Relaxed structures from a DFT study of Al on Zr's site near the interface of amorphous ZrO2 on amorphous Al2O3

They can include metastable forms and reference structures, such as a clean host or a free molecule. Learned potentials proposed many of the starting structures, and made any amorphous part.

A periodic cell (Al53O158Zr39, charge -1), relaxed in HSE06:
250
Lattice="11 0 0 0 11 0 0 0 23.5601" pbc="T T T"
O 0.72 4.483 0.141
Al 3.286 7.118 0.096
Zr 0.037 6.526 0.173
Zr 4.649 2.24 0.432
Zr 1.095 9.445 0.394
O 9.62 3.069 0.519
O 3.745 5.398 0.544
O 7.117 7.226 0.511
O 2.299 0.119 0.565
Zr 8.123 1.77 0.765
Zr 4.461 9.97 1.024
O 10.099 8.226 1.076
Zr 8.065 8.876 1.081
O 1.66 7.54 1.267
O 4.38 7.741 1.433
O 8.568 10.911 1.363
O 7.444 4.958 1.619
O 0.866 1.915 1.663
O 6.29 9.769 1.722
Zr 5.373 5.76 1.896
O 4.304 1.058 1.979
O 5.003 3.66 1.987
O 10.287 5.803 2.11
Zr 10.993 3.77 2.169
O 6.901 1.605 2.417
O 0.757 9.785 2.371
O 3.328 9.834 2.684
Zr 2.092 0.559 2.758
O 1.619 4.247 3.08
Zr 10.717 7.958 3.071
O 8.47 8.915 3.12
Zr 3.045 7.887 3.264
O 3.972 6.092 3.388
O 6.66 6.65 3.374
Zr 7.338 10.804 3.35
Zr 8.275 5.277 3.469
Zr 5.189 2.379 3.584
O 9.48 3.511 3.572
O 1.36 6.966 3.869
O 3.327 1.531 4.132
O 9.028 0.553 4.201
O 6.942 3.849 4.218
O 1 0.675 4.449
O 9.463 6.894 4.369
O 6.139 9.584 4.501
Zr 2.651 4.947 4.591
O 4.411 3.884 4.729
O 6.516 1.34 4.87
Zr 7.51 7.937 4.868
O 0.036 8.854 4.935
Zr 8.366 2.355 5.024
O 3.54 8.41 5.136
Zr 10.445 10.722 5.506
O 1.794 3.367 5.642
O 7.618 5.923 5.623
O 8.675 9.376 5.763
Zr 2.354 1.381 5.959
Zr 5.903 4.756 5.968
Zr 10.945 7.073 6.112
O 10.043 1.719 6.248
O 1.679 5.908 6.189
Zr 4.819 9.456 6.2
O 10.325 5.056 6.276
O 4.192 0.451 6.412
O 4.259 5.919 6.515
O 7.812 3.415 6.641
O 6.514 8.332 6.643
O 1.333 10.818 6.757
O 5.092 3.287 7.227
O 7.738 0.809 7.31
Zr 0.842 4.061 7.298
O 1.166 8.079 7.456
Zr 5.754 1.405 7.612
Zr 8.668 5.054 7.555
Zr 7.829 9.723 7.567
O 9.983 10.395 7.602
Zr 2.948 6.894 7.681
O 9.591 7.035 7.724
O 1.827 2.308 7.882
O 6.619 5.345 7.891
O 3.799 8.751 7.99
O 5.863 10.339 8.044
Zr 9.538 1.471 8.234
O 10.071 3.487 8.331
Zr 0.813 9.865 8.444
O 1.7 5.411 8.58
Zr 5.373 4.318 9.048
O 4.201 1.062 9.118
O 6.393 2.459 9.305
O 8.218 8.845 9.288
O 0.175 0.927 9.452
O 4.291 6.098 9.502
O 3.559 3.582 9.63
O 8.669 5.357 9.619
Zr 4.363 10.059 9.619
O 8.736 0.352 9.819
Zr 2.226 1.823 9.848
O 2.233 10.457 9.799
Zr 9.481 7.354 9.876
O 0.069 8.663 10.024
O 5.773 8.597 10.266
Zr 2.516 5.209 10.45
O 2.376 7.358 10.372
O 1.356 3.629 10.701
O 5.827 0.003 10.863
Al 9.353 4.528 11.035
Zr 5.441 1.95 11.065
O 5.649 4.105 11.114
Zr 7.467 9.81 11.054
O 10.439 5.976 11.243
Zr 4.519 7.384 11.177
Zr 10.115 0.761 11.369
O 3.535 1.666 11.527
O 10.003 2.921 11.479
O 3.62 9.18 11.512
O 8.484 7.948 11.561
Zr 1.543 8.895 11.576
O 1.092 1.422 11.863
O 8.201 0.422 12.131
Al 0.687 3.196 12.265
O 8.165 4.624 12.309
O 3.307 5.881 12.268
O 6.157 6.633 12.272
O 10.886 10.069 12.279
Al 6.437 4.894 12.405
O 6.352 2.179 12.913
Al 2.582 1.28 12.978
Al 10.712 6.291 12.963
O 1.126 7.402 13.022
Al 7.567 7.491 13.069
O 7.003 9.217 13.089
O 0.347 4.668 13.299
O 2.046 10.487 13.427
Al 8.062 1.478 13.533
O 2.034 2.943 13.539
O 9.944 1.02 13.699
O 9.057 6.477 13.787
Al 2.767 6.59 13.837
O 4.122 0.739 13.885
Al 0.28 10.747 14.019
O 3.532 8.215 14.138
O 6.553 4.666 14.151
Al 8.347 4.679 14.197
Al 5.55 1.592 14.39
O 8.676 2.943 14.408
Al 3.537 10.058 14.431
O 6.993 0.569 14.73
O 4.337 5.92 14.739
Al 6.84 9.774 14.76
Al 1.425 4.05 14.852
O 6.746 7.413 14.884
Al 10.22 2.18 15.118
O 0.823 1.188 15.169
O 1.875 5.803 15.221
Al 4.911 7.61 15.186
O 10.727 9.694 15.345
Al 5.326 4.652 15.379
O 5.169 9.568 15.381
O 5.165 2.854 15.597
O 10.805 3.821 15.643
O 8.175 9.236 15.809
O 8.405 5.253 16.003
Al 8.183 7.362 16.041
O 3.021 10.76 15.988
O 2.366 3.183 16.171
Al 2.181 1.321 16.254
O 9.507 1.235 16.424
O 9.958 7.13 16.393
Al 9.271 10.442 16.535
Al 0.035 8.514 16.64
Al 10.196 5.223 16.658
O 4.34 7.461 16.852
Al 2.172 6.24 16.967
O 5.815 4.932 17.099
Al 4.338 10.297 17.176
Al 5.456 2.425 17.347
O 1.602 7.938 17.295
O 5.238 0.758 17.466
O 7.198 2.883 17.548
Al 7.595 4.704 17.532
O 0.66 5.542 17.583
Al 8.448 1.673 17.735
O 7.363 7.165 17.666
O 10.351 9.752 17.782
O 8.003 10.987 17.831
O 2.456 1.544 17.956
Al 2.497 3.386 17.96
O 3.151 5.199 18.025
Al 5.628 7.644 17.998
O 9.536 4.394 18.139
O 5.553 9.369 18.196
O 2.97 10.059 18.411
O 4.351 3.194 18.595
Al 4.842 5.011 18.643
Al 2.116 8.642 18.86
Al 6.894 10.226 18.916
O 1.135 3.552 19.143
O 9.104 2.053 19.294
Al 0.105 5.054 19.254
O 7.577 5.129 19.275
O 5.281 6.605 19.357
Al 10.675 10.379 19.409
Al 2.662 0.495 19.455
Al 8.002 6.955 19.461
O 0.835 0.626 19.75
O 9.729 6.82 19.688
O 7.666 8.835 19.703
Al 8.777 3.833 19.771
O 0.644 8.965 19.806
O 1.106 6.223 20.199
O 3.006 7.916 20.176
O 6.673 0.409 20.279
Al 0.972 2.304 20.392
O 2.719 1.991 20.475
O 5.296 4.448 20.451
Al 3.938 3.212 20.582
Al 10.999 7.544 20.617
O 9.429 10.775 20.559
Al 8.238 1.267 20.688
O 10.221 4.202 20.752
O 3.718 10.625 20.771
O 7.779 3.018 21.008
Al 2.675 6.306 21.028
Al 5.704 6.083 21.176
O 7.242 6.962 21.166
O 2.949 4.519 21.35
Al 5.244 0.28 21.445
Al 7.229 8.69 21.413
Al 3.939 8.867 21.387
O 5.035 2.22 21.58
O 5.639 9.357 21.686
Al 6.346 3.462 21.823
O 4.301 6.945 21.931
O 0.438 2.39 22.104
O 0.057 8.044 22.317
Al 9.498 10.614 22.316
O 8.449 1.01 22.451
Al 10.338 3.831 22.566
O 6.386 5.067 22.58
O 8.384 9.277 22.6
O 1.94 6.336 22.678
O 9.407 5.475 22.961
Al 2.485 4.529 23.127
O 3.11 8.909 23.056
O 0.034 10.924 23.07
O 5.083 0.347 23.222
O 2.771 2.757 23.44
Al 1.267 1.517 23.496
O 6.572 2.698 23.461
Al 7.741 5.67 23.549

A periodic cell (Al53O158Zr39, charge -1), relaxed in HSE06:
250
Lattice="11 0 0 0 11 0 0 0 23.5601" pbc="T T T"
O 0.691 4.464 0.074
Zr 10.979 6.504 0.117
Al 3.228 7.11 0.107
Zr 1.078 9.448 0.314
Zr 4.63 2.23 0.422
O 2.319 0.108 0.519
O 9.62 3.027 0.495
O 7.035 7.203 0.494
O 3.699 5.405 0.558
Zr 8.109 1.751 0.769
Zr 4.399 9.975 0.993
O 1.491 7.559 1.142
O 9.983 8.139 1.133
Zr 8.015 8.838 1.15
O 4.341 7.748 1.433
O 8.497 10.888 1.387
O 0.868 1.883 1.624
O 7.47 4.945 1.575
O 6.203 9.773 1.728
Zr 5.424 5.741 1.818
O 4.296 1.051 1.973
O 5.006 3.659 1.961
Zr 10.986 3.74 2.113
O 10.331 5.72 2.06
O 0.725 9.833 2.256
O 6.93 1.666 2.466
Zr 2.081 0.561 2.735
O 3.314 9.831 2.734
O 1.665 4.23 2.957
Zr 10.996 7.917 2.983
O 8.293 9.015 3.197
O 6.759 6.691 3.288
Zr 7.224 10.814 3.344
Zr 8.326 5.314 3.415
O 4.213 6.076 3.442
Zr 3.412 7.934 3.449
O 9.494 3.492 3.538
Zr 5.168 2.411 3.598
O 1.729 7.001 3.602
O 3.312 1.537 4.122
O 6.966 3.899 4.224
O 9.53 6.934 4.206
O 8.902 0.43 4.334
O 0.976 0.717 4.412
Zr 2.651 4.984 4.444
O 6.041 9.561 4.53
O 4.412 3.887 4.724
Zr 7.497 7.945 4.837
O 0.17 8.892 4.766
O 6.468 1.371 4.931
Zr 8.364 2.372 4.979
O 3.561 8.293 5.435
Zr 10.499 10.74 5.481
O 1.807 3.443 5.566
O 7.634 5.991 5.607
O 1.623 6.039 5.933
Zr 2.34 1.446 5.961
Zr 5.924 4.759 5.968
O 8.967 8.954 5.961
O 10.034 1.787 6.127
Zr 10.546 7.366 6.19
O 10.278 5.348 6.341
Zr 4.878 9.554 6.343
O 4.171 0.51 6.448
O 4.296 5.909 6.537
O 7.887 3.397 6.66
O 6.579 8.416 6.675
O 1.307 10.891 6.734
O 5.092 3.319 7.197
Zr 0.902 4.274 7.163
Zr 2.868 7.076 7.274
O 0.974 8.2 7.378
O 7.768 0.788 7.548
Zr 5.754 1.467 7.645
Zr 8.674 5.088 7.649
O 9.949 10.523 7.569
Zr 7.92 9.694 7.66
O 1.758 2.383 7.845
O 6.636 5.338 7.917
O 9.346 7.156 7.936
O 3.733 8.832 8.008
O 10.228 3.636 8.127
O 5.863 10.352 8.063
Zr 9.568 1.692 8.157
O 1.789 5.628 8.412
Zr 0.77 9.963 8.493
O 4.201 1.114 9.12
Zr 5.271 4.403 9.061
O 6.285 2.555 9.292
O 0.001 0.85 9.464
O 3.442 3.696 9.511
O 8.391 9.325 9.527
O 8.832 5.231 9.712
O 4.318 6.139 9.711
Zr 4.313 10.092 9.651
Zr 2.27 1.959 9.809
O 2.224 10.592 9.767
O 8.866 2.284 9.986
Zr 9.559 7.321 10.043
O 0.077 8.777 10.018
O 5.736 8.582 10.309
Zr 2.404 5.394 10.371
O 2.363 7.482 10.491
O 1.322 3.72 10.671
O 5.821 0.005 10.846
Al 9.031 3.853 10.855
Zr 5.478 1.96 11.06
O 5.551 4.085 11.128
O 10.784 6.293 11.183
Zr 7.305 9.666 11.217
Zr 4.431 7.42 11.312
Zr 10.179 0.965 11.376
O 3.571 1.782 11.516
O 3.606 9.309 11.536
O 8.38 7.82 11.579
Zr 1.502 8.971 11.64
O 1.173 1.471 11.803
O 8.245 0.407 11.908
O 10.147 2.96 11.963
O 8.084 4.46 12.217
Al 0.848 3.313 12.313
O 3.225 5.886 12.274
O 6.114 6.606 12.332
O 10.877 10.153 12.268
Al 6.386 4.866 12.388
Al 2.624 1.274 12.944
O 6.397 2.114 12.901
Al 10.791 6.324 12.929
Al 7.552 7.37 13.14
O 1.136 7.525 13.17
O 7.023 9.132 13.193
O 0.601 4.81 13.307
O 2.036 10.495 13.43
Al 8.067 1.389 13.473
O 2.095 2.911 13.588
O 9.075 6.338 13.703
O 4.164 0.683 13.825
O 9.848 0.906 13.753
Al 2.707 6.587 13.847
Al 0.249 10.726 14.025
O 6.555 4.634 14.131
Al 8.348 4.591 14.133
O 3.6 8.191 14.075
Al 5.572 1.548 14.373
O 8.628 2.867 14.414
Al 3.543 10.038 14.405
O 7.001 0.496 14.69
O 4.336 5.879 14.725
Al 6.834 9.723 14.847
Al 1.456 4.072 14.868
O 6.753 7.343 14.93
Al 10.18 2.145 15.101
O 0.788 1.177 15.15
Al 4.904 7.547 15.191
O 1.91 5.81 15.29
Al 5.33 4.616 15.361
O 5.158 9.527 15.425
O 10.716 9.669 15.36
O 5.168 2.814 15.57
O 10.784 3.816 15.559
O 8.172 9.186 15.865
O 8.388 5.221 15.988
O 3.022 10.764 15.955
Al 8.165 7.311 16.101
Al 2.152 1.309 16.236
O 2.349 3.172 16.188
O 9.945 7.092 16.38
O 9.513 1.211 16.452
Al 9.28 10.414 16.546
Al 10.182 5.184 16.628
Al 0.021 8.474 16.639
O 4.319 7.412 16.858
Al 2.172 6.221 17.012
O 5.804 4.881 17.092
Al 4.33 10.279 17.157
Al 5.444 2.4 17.329
O 1.582 7.913 17.312
O 5.234 0.734 17.435
O 7.187 2.839 17.546
Al 7.594 4.649 17.516
O 0.64 5.502 17.574
Al 8.435 1.633 17.746
O 7.333 7.14 17.696
O 10.341 9.708 17.793
O 7.995 10.946 17.846
O 2.436 1.516 17.943
Al 2.489 3.357 17.97
Al 5.598 7.623 18.013
O 9.517 4.342 18.112
O 3.137 5.174 18.077
O 5.535 9.347 18.206
O 2.957 10.04 18.387
O 4.343 3.157 18.589
Al 4.845 4.975 18.645
Al 2.098 8.633 18.857
Al 6.889 10.181 18.936
O 1.116 3.521 19.135
Al 0.085 5.021 19.239
O 9.085 2.017 19.308
O 7.563 5.086 19.261
Al 2.647 0.469 19.439
O 5.276 6.573 19.367
Al 10.653 10.349 19.416
Al 7.966 6.91 19.477
O 0.818 0.595 19.739
O 9.697 6.79 19.666
O 7.63 8.784 19.743
Al 8.759 3.796 19.761
O 0.636 8.946 19.816
O 1.077 6.203 20.183
O 2.998 7.889 20.152
O 6.653 0.384 20.278
Al 0.954 2.271 20.374
O 5.294 4.411 20.446
O 2.704 1.964 20.462
Al 3.924 3.185 20.574
Al 10.962 7.52 20.591
O 9.398 10.729 20.564
Al 8.217 1.236 20.699
O 10.205 4.177 20.726
O 3.7 10.594 20.757
O 7.774 2.998 21.025
Al 2.653 6.284 21.003
Al 5.664 6.048 21.185
O 7.225 6.899 21.203
O 2.943 4.503 21.333
Al 5.225 0.25 21.436
Al 3.925 8.83 21.372
Al 7.2 8.635 21.457
O 5.016 2.194 21.575
O 5.614 9.328 21.691
Al 6.327 3.43 21.823
O 4.275 6.928 21.924
O 0.421 2.362 22.077
O 10.966 8.041 22.286
Al 9.453 10.565 22.321
O 8.418 0.97 22.458
Al 10.312 3.799 22.532
O 6.307 5.029 22.609
O 1.915 6.327 22.646
O 8.332 9.245 22.651
O 9.353 5.43 22.909
O 3.082 8.888 23.036
O -0.001 10.921 23.038
Al 2.462 4.525 23.106
O 5.067 0.332 23.212
O 2.758 2.753 23.418
Al 1.267 1.506 23.461
O 6.557 2.662 23.46
Al 7.707 5.671 23.494

A periodic cell (Al53O158Zr39, charge +3), relaxed in HSE06:
250
Lattice="11 0 0 0 11 0 0 0 23.5601" pbc="T T T"
O 0.71 4.438 0.069
Zr 0 6.448 0.147
Zr 1.158 9.401 0.209
Zr 4.608 2.157 0.426
O 2.365 0.071 0.486
O 9.61 2.99 0.491
O 3.889 5.302 0.509
O 6.875 7.099 0.502
Zr 8.089 1.735 0.764
O 9.735 7.922 1.029
Zr 7.895 8.75 1.004
Zr 4.387 9.94 1.049
O 8.42 10.831 1.341
O 1.247 7.62 1.355
O 7.463 4.894 1.546
O 4.278 7.661 1.5
O 0.854 1.815 1.578
O 6.179 9.655 1.784
Zr 5.461 5.69 1.892
O 4.325 0.955 2.013
O 10.227 5.579 2.045
O 4.996 3.591 2.088
Zr 0.016 3.666 2.067
O 0.565 9.929 2.119
O 6.985 1.59 2.616
Zr 2.041 0.529 2.689
Zr 10.719 8.158 2.82
O 3.196 9.731 2.757
O 1.723 4.166 2.883
O 8.482 8.916 3.074
Zr 8.449 5.289 3.292
O 6.804 6.62 3.347
Zr 7.385 10.674 3.27
O 4.065 5.988 3.449
Zr 3.152 7.789 3.383
O 9.569 3.466 3.539
Zr 5.207 2.319 3.61
O 1.356 7.019 3.815
O 3.256 1.672 4.071
O 8.962 0.515 4.242
O 7.079 3.886 4.202
O 9.591 6.917 4.25
O 0.999 0.654 4.383
Zr 2.784 4.627 4.42
O 6.165 9.571 4.532
O 0.147 8.992 4.708
Zr 8.429 2.386 4.904
O 4.568 3.793 4.94
Zr 7.629 7.858 4.86
O 6.429 1.547 5.211
O 3.623 8.088 5.376
Zr 10.43 10.694 5.476
O 1.687 3.326 5.587
Zr 0.354 7.138 5.634
O 7.749 5.941 5.712
O 8.767 9.3 5.763
Zr 2.31 1.362 5.889
Zr 6.233 4.573 6.044
O 2.024 5.841 5.968
O 10.154 1.765 6.094
Zr 4.938 9.381 6.208
O 4.19 0.369 6.295
O 10.542 5.511 6.5
O 8.079 3.449 6.628
O 6.574 8.235 6.639
O 1.322 10.822 6.692
O 4.569 5.686 7.044
Zr 5.842 1.261 7.233
Zr 0.992 4.2 7.277
O 1.159 8.034 7.296
O 7.864 0.706 7.38
O 5.468 3.202 7.518
Zr 3.086 6.953 7.473
Zr 8.838 5.271 7.638
Zr 7.994 9.462 7.646
O 10.036 10.415 7.565
O 1.877 2.375 7.872
O 5.915 10.28 7.946
Zr 9.585 1.652 7.964
O 6.881 5.261 8.049
O 3.771 8.807 8.021
O 8.992 7.506 8.05
O 10.244 3.606 8.181
Zr 0.83 9.807 8.365
O 1.956 5.514 8.52
Zr 5.213 4.77 8.915
O 4.307 1.23 9.037
O 6.808 1.859 9.445
O 10.785 0.957 9.49
Zr 4.334 10.213 9.52
O 2.223 10.755 9.501
O 9.003 5.459 9.642
O 8.487 9.562 9.643
O 7.979 2.198 9.673
O 4.243 6.354 9.712
Zr 2.284 1.895 9.789
O 3.744 3.593 9.88
Zr 9.499 7.549 10.034
O 0.177 8.754 10.057
O 5.697 8.791 10.406
Zr 2.489 5.351 10.549
O 5.953 0.306 10.62
O 1.391 3.696 10.656
O 5.982 4.191 10.809
O 2.291 7.397 10.769
Zr 5.222 2.237 10.989
Al 9.487 4.657 11.132
Zr 7.299 9.798 11.229
Zr 10.207 0.845 11.427
O 10.512 6.171 11.37
Zr 4.379 7.596 11.446
O 3.499 9.459 11.373
O 3.496 1.531 11.518
O 10.079 3.019 11.56
O 8.328 7.941 11.584
O 8.205 0.63 11.819
Zr 1.477 8.951 11.786
O 1.098 1.451 11.856
Al 0.757 3.275 12.264
O 8.213 4.756 12.309
Al 6.479 4.969 12.29
O 3.347 5.793 12.34
O 6.094 6.7 12.283
O 10.798 10.101 12.332
O 6.195 2.255 12.799
Al 2.54 1.265 13.011
Al 10.738 6.364 13.115
O 1.136 7.482 13.247
Al 7.525 7.48 13.161
O 7.005 9.256 13.184
O 0.426 4.737 13.297
Al 8.002 1.55 13.4
O 1.986 10.453 13.436
O 2.062 2.956 13.52
O 9.825 0.987 13.691
O 3.681 8.199 13.841
O 4.055 0.746 13.91
Al 2.774 6.539 13.895
O 9.05 6.546 13.852
O 6.504 4.695 14.048
Al 0.2 10.747 14.085
Al 8.296 4.713 14.198
Al 5.48 1.65 14.335
O 8.615 2.967 14.325
Al 3.527 10.061 14.419
O 6.944 0.631 14.58
O 4.313 5.955 14.776
Al 6.811 9.868 14.832
Al 1.411 4.025 14.873
O 6.737 7.373 14.89
O 0.777 1.198 15.101
Al 10.131 2.191 15.087
Al 4.936 7.624 15.155
Al 5.332 4.679 15.346
O 1.864 5.768 15.264
O 5.129 9.569 15.332
O 10.674 9.685 15.383
O 5.141 2.897 15.543
O 10.752 3.821 15.593
O 8.124 9.251 15.832
O 8.352 5.234 15.987
Al 8.168 7.352 16.049
O 2.921 10.661 15.976
O 2.314 3.122 16.168
Al 2.121 1.259 16.251
O 9.463 1.237 16.405
O 9.93 7.11 16.407
Al 9.245 10.438 16.564
Al 10.138 5.19 16.664
Al 10.997 8.492 16.674
O 4.332 7.561 16.811
Al 2.086 6.196 17.005
O 5.788 4.945 17.073
Al 4.281 10.238 17.168
O 5.161 0.733 17.287
Al 5.403 2.397 17.287
O 1.564 7.904 17.317
O 7.136 2.86 17.537
Al 7.554 4.678 17.534
O 0.585 5.511 17.614
Al 8.411 1.679 17.727
O 7.349 7.146 17.663
O 10.311 9.731 17.806
O 7.963 10.992 17.819
O 2.389 1.486 17.95
Al 2.463 3.333 17.953
O 3.104 5.18 18.024
Al 5.613 7.638 17.983
O 9.447 4.334 18.105
O 5.539 9.371 18.207
O 2.953 10.021 18.431
O 4.3 3.15 18.538
Al 4.797 4.973 18.603
Al 2.089 8.61 18.872
Al 6.898 10.195 18.916
O 1.104 3.53 19.134
O 9.069 2.015 19.295
Al 0.063 5.028 19.285
O 7.537 5.104 19.291
O 5.256 6.571 19.322
Al 8.007 6.92 19.438
Al 10.641 10.345 19.428
Al 2.621 0.459 19.457
O 9.732 6.756 19.676
O 7.683 8.8 19.675
O 0.803 0.583 19.766
Al 8.726 3.787 19.762
O 0.616 8.929 19.821
O 2.969 7.869 20.194
O 6.646 0.38 20.277
O 1.063 6.162 20.295
Al 0.933 2.271 20.36
O 5.26 4.378 20.393
O 2.688 1.961 20.464
Al 3.903 3.178 20.576
Al 10.971 7.512 20.622
O 9.385 10.731 20.573
Al 8.217 1.224 20.688
O 10.181 4.148 20.724
O 3.681 10.594 20.795
O 7.762 2.963 21.031
Al 2.655 6.264 21.049
Al 5.739 6.006 21.077
O 7.254 6.93 21.16
Al 3.947 8.842 21.335
Al 5.226 0.233 21.445
O 2.936 4.491 21.374
Al 7.212 8.66 21.36
O 4.986 2.175 21.616
O 5.632 9.327 21.648
Al 6.312 3.388 21.814
O 4.362 6.893 21.878
O 0.411 2.345 22.072
O 0.07 8.032 22.335
Al 9.461 10.567 22.323
O 8.416 0.964 22.475
Al 10.305 3.773 22.515
O 6.379 4.994 22.498
O 8.327 9.226 22.6
O 2.031 6.345 22.79
O 9.369 5.416 22.911
O 0.043 10.878 22.999
Al 2.506 4.493 23.14
O 3.178 8.822 23.064
O 5.092 0.278 23.245
Al 1.264 1.451 23.41
O 2.757 2.716 23.452
O 6.522 2.656 23.514
Al 7.7 5.634 23.451
Al 3.554 7.013 23.523
